Simulation summary

- V6RuGa (Pm-3): r2SCAN bulk modulus 212 GPa
- Ba2InAlO5 (P6_3/mmc): r2SCAN density 5.61 g/cm³, energy above competing phases 18 meV/atom, cohesive energy 5.48 eV/atom
- La16Ni7MnIr8O48 (P-1): r2SCAN+U bulk modulus 165 GPa
- Mg2Cu3Si (P63/mmc), (10-12) surface: r2SCAN work function 3.52 eV
- rhombohedral Y2Co17(10-11): r2SCAN surface energy 2.03 J/m²
- ZrCoSi3 (Cmmm): r2SCAN density 5.24 g/cm³, energy above competing phases 17 meV/atom, cohesive energy 5.50 eV/atom, states at Fermi level 0.30 per eV per atom
- ordered FeGa0.2Al0.8(105) (P4/mmm): r2SCAN surface energy 1.56 J/m²
- TaNi9Sb2 (P4/mmm): r2SCAN (remark: the magnetic order is undecided) largest atomic moment 0.38 μB, magnetisation 0.00 T, size of the spin polarisation at Fermi level 0.00 %, lead of parallel spins over the best other order 0.0 meV per magnetic atom
- barium copper tin selenide (Ama2): r2SCAN (remark: no self-trapped carrier was found) hole self-trapping energy 0.00 eV
- Ba4ZrNb9O18 (I4/mmm): r2SCAN density 6.78 g/cm³, energy above competing phases -4 meV/atom, cohesive energy 6.73 eV/atom, states at Fermi level 0.16 per eV per atom
- YGaN2 (Pmc2_1): HSE06 formation energy -0.97 eV per atom
- Mn3WO6 (R-3), (11-20) surface: r2SCAN (remark: with the H2O split) adsorption energy of H2O on a metal or metalloid ion -1.35 eV, adsorption energy of CO on a metal or metalloid ion less that of H2O 0.64 eV
- PbSn4Te5 (I4/mmm): HSE06 calculated band gap 0.35 eV
- β-gallium monosulfide (P6_3/mmc): an optimally tuned hybrid (PBE-based, with a spin-orbit correction) calculated excess of the least direct gap over the band gap, by the optimally tuned hybrid 0.31 eV
- Ta2Te(001) (P4/nmm): r2SCAN+rVV10 work function 3.79 eV
- NaAg5 (P6/mmm): r2SCAN formation energy 0.00 eV per atom
- In2Ge2O7 (Fd-3m), atoms: as cut: G0W0 from r2SCAN calculated band gap by G0W0 3.50 eV; vs measured: In2Ge2O7 (C2/m): band gap 4.43 eV
- Au2InBi (Pm): r2SCAN shear modulus 15 GPa, Young's modulus 43 GPa
- Li3AlGeO5 (Pna21): r2SCAN+rVV10 shear modulus 52 GPa, Young's modulus 130 GPa
- Bi2GeTe4 (R-3m): the RPA on parting layers (on PBEsol's orbitals, with r2SCAN+D4's spacing and relaxation) exfoliation energy by the RPA 16.0 meV/Å²
- YGe2(130) (Cmcm): r2SCAN surface energy 0.92 J/m²
- lithium fluoride, no spin: r2SCAN density 2.71 g/cm³, cohesive energy 4.40 eV/atom; vs measured: LiF (Fm-3m): cohesive energy 852 kJ/mol (atomization energy of the solid, per formula unit); LiF (NaCl type, Fm-3m): density 2.64 g/cm³
- Ba2IrO5 (Pnma): r2SCAN density 7.53 g/cm³, energy above competing phases -19 meV/atom, cohesive energy 5.24 eV/atom
- Ba2VO4 (P21/c), (110) surface: r2SCAN surface energy 0.67 J/m²
- ordered ZnTe0.75Se0.25 (P-43m), interstitial F: r2SCAN+rVV10 volume that one added F atom takes up 1.3 Å³, change of the cell's net moment with one F atom added 0.00 μB
- Hg2GeO4 (Pnma): HSE06 with spin-orbit coupling where it matters, at 300 K density-of-states mass of the electrons in HSE06 0.22 mₑ
- Cu3O2 (R-3m): r2SCAN density 5.89 g/cm³, energy above competing phases 129 meV/atom, cohesive energy 3.96 eV/atom, states at Fermi level 0.19 per eV per atom
- Tl4Pt4O13 (F-43m), no spin: r2SCAN calculated least direct gap 0.79 eV
- Mg2InSbN4 (Pmn21): r2SCAN formation energy -0.45 eV per atom
- AlRuO4 (I41md): r2SCAN largest atomic moment 1.41 μB, magnetisation 0.00 T, lead of parallel spins over the best other order -154 meV per magnetic atom
- antiperovskite Mn3SnN(210): r2SCAN surface energy 1.10 J/m²
- Cd16RuSi15N32 (P1): r2SCAN density 5.99 g/cm³, energy above competing phases 67 meV/atom, cohesive energy 4.49 eV/atom